Simulation summary

r2SCAN+rVV10 predicts that a neutral vacancy on the Te sublattice (V_Te) in trigonal PtTe₂ [P3̄m1] (Te-rich) has a formation energy without structural relaxation of 2.10 eV and a change in total magnetic moment of 0.0 Bohr magnetons.